Calculated properties

Task: estimate the DFT-r2SCAN result for BaAu2H2 (P-6m2).
Answer: E_hull (compound itself excluded from the hull) 42 meV atom⁻¹ and density of states at the Fermi level 0.14 per eV per atom

Q: What does DFT-r2SCAN give for AlWO3F3 (R3)?
A: The E_hull (compound itself excluded from the hull) is 60 meV atom⁻¹.

Q: What does DFT-r2SCAN give for Ba2PtIrN2 (P4/mmm)?
A: The E_hull (compound itself excluded from the hull) is 27 meV atom⁻¹ and the density of states at the Fermi level is 0.29 per eV per atom.

Q: What does DFT-r2SCAN give for ZrCu4In (F-43m)?
A: The E_hull (compound itself excluded from the hull) is 27 meV atom⁻¹ and the density of states at the Fermi level is 0.53 per eV per atom.

Q: What does r²SCAN+rVV10 give for RhTeCl (C2/m)?
A: The E_hull (compound itself excluded from the hull) is 5 meV atom⁻¹.

Q: What does DFT-r2SCAN give for LiPd2H2 (P-3m1)?
A: The E_hull (compound itself excluded from the hull) is 10 meV atom⁻¹ and the density of states at the Fermi level is 0.20 per eV per atom.

Task: estimate the DFT-r2SCAN result for CaHgPb6 (Fm-3m).
Answer: E_hull (compound itself excluded from the hull) 38 meV atom⁻¹ and density of states at the Fermi level 0.32 per eV per atom

Task: estimate the r²SCAN+rVV10 result for Si(OH)2F2 (P2_1/c).
Answer: E_hull (compound itself excluded from the hull) 9 meV atom⁻¹